DFT results

According to LDA, SnGa₃Co₂ (Fmm2, orthorhombic) (remark: doubtful: it includes the strain energy of another functional's geometry) has a mixing energy relative to CoSn₂ and CoGa₂ in the I4/mcm structure of 49.11 meV per atom.